Simulation summary

Calculations on PtRh in Pmmn, orthorhombic with r2SCAN yield a polycrystalline shear wave velocity of 2.593 km s⁻¹ and a Debye temperature from elastic constants of 353.9 K.
Calculations on Sr₃AgPd₂Zn₃Ga₃ in Cm, monoclinic with PET-MAD-S 1.6 (machine-learned potential) yield a polycrystalline shear wave velocity of 1.958 km s⁻¹ and a Debye temperature from elastic constants of 229.2 K.
With HSE06+D3(BJ), we obtain for ScSbS₂F₂ in Pmn2₁, orthorhombic a polycrystalline shear wave velocity of 1.914 km s⁻¹ and a Debye temperature from elastic constants of 234.9 K.
Calculations on MgZnCdSe₃ in P2₁, monoclinic with PET-OMat-S (machine-learned potential) yield a polycrystalline shear wave velocity of 2.021 km s⁻¹ and a Debye temperature from elastic constants of 225.7 K.
With PET-OMat-S+D3(BJ) (machine-learned potential), we obtain for Cd4SeS2Te in Pm a polycrystalline shear wave velocity of 1.589 km s⁻¹ and a Debye temperature from elastic constants of 175.3 K.
Calculations on Zn2Sn2AsBi2Sb in P1 with SevenNet-l3i5 (machine-learned potential) yield a polycrystalline shear wave velocity of 1.266 km s⁻¹ and a Debye temperature from elastic constants of 133.3 K.
Calculations on CoPt₅Cu₆ in P6̄2m, hexagonal with EAM (force field) yield a polycrystalline shear wave velocity of 1.809 km s⁻¹ and a Debye temperature from elastic constants of 261.5 K.
With HSE06, we obtain for CaCr₂As₂ in P3̄m1, trigonal (remark: not the ground state) a polycrystalline shear wave velocity of 2.704 km s⁻¹ and a Debye temperature from elastic constants of 320.8 K.
With PBEsol, we obtain for CsGaTe₂ in C2, monoclinic a polycrystalline shear wave velocity of 1.014 km s⁻¹ and a Debye temperature from elastic constants of 94.58 K.
With PBEsol, we obtain for WRuRhPt in Pmmm, orthorhombic a polycrystalline shear wave velocity of 3.262 km s⁻¹ and a Debye temperature from elastic constants of 445.9 K.
With N12, we obtain for In₂AlP₂As in P3m1, trigonal a polycrystalline shear wave velocity of 2.882 km s⁻¹ and a Debye temperature from elastic constants of 331.1 K.
Calculations on Cd6Te4SSe in Cm with Stillinger-Weber (force field) yield a polycrystalline shear wave velocity of 2.035 km s⁻¹ and a Debye temperature from elastic constants of 214.6 K.
Calculations on MgPb₃Sn₂Te₆ in C2/m, monoclinic with PBEsol yield a polycrystalline shear wave velocity of 1.914 km s⁻¹ and a Debye temperature from elastic constants of 200.7 K.
Calculations on Cd₆S₂TeSe₃ in Cm, monoclinic with PBEsol yield a polycrystalline shear wave velocity of 1.691 km s⁻¹ and a Debye temperature from elastic constants of 187.0 K.
With PBEsol, we obtain for RbSiH₂ in C2, monoclinic a polycrystalline shear wave velocity of 1.150 km s⁻¹ and a Debye temperature from elastic constants of 135.6 K.
With SevenNet-l3i5 (machine-learned potential), we obtain for ZrTiTa10 in C2/m a polycrystalline shear wave velocity of 1.091 km s⁻¹ and a Debye temperature from elastic constants of 139.9 K.
With Stillinger-Weber (force field), we obtain for ordered Zn₀.₂₅Cd₀.₂₅Hg₀.₅S in I4̄, tetragonal a polycrystalline shear wave velocity of 2.063 km s⁻¹ and a Debye temperature from elastic constants of 239.8 K.
Calculations on ordered K₀.₇₅Rb₀.₂₅MgBi in I4mm, tetragonal with PBEsol0 yield a polycrystalline shear wave velocity of 1.734 km s⁻¹ and a Debye temperature from elastic constants of 178.0 K.
With PBEsol, we obtain for Tl₂ZrCl₄IBr in Cm, monoclinic a polycrystalline shear wave velocity of 0.849 km s⁻¹ and a Debye temperature from elastic constants of 90.90 K.
Calculations on Au₂InSn₇ in P1, triclinic with PET-OMat-S (machine-learned potential) yield a polycrystalline shear wave velocity of 1.165 km s⁻¹ and a Debye temperature from elastic constants of 131.9 K.
Calculations on ordered Ba₀.₅Ca₀.₅MoO₄ in I4̄, tetragonal with PBEsol yield a polycrystalline shear wave velocity of 2.403 km s⁻¹ and a Debye temperature from elastic constants of 328.1 K.
Calculations on Li₃NbV₂Co₃Al₃ in Imm2, orthorhombic with PET-OMat-S+D3(BJ) (machine-learned potential) yield a polycrystalline shear wave velocity of 4.186 km s⁻¹ and a Debye temperature from elastic constants of 604.6 K.
With MACE-MPA-0 (machine-learned potential), we obtain for SnGe₂SSeTe in Cm, monoclinic a polycrystalline shear wave velocity of 1.496 km s⁻¹ and a Debye temperature from elastic constants of 165.6 K.
Calculations on Al₄PN₃ in Pm3̄m, cubic with PBEsol yield a polycrystalline shear wave velocity of 6.604 km s⁻¹ and a Debye temperature from elastic constants of 991.8 K.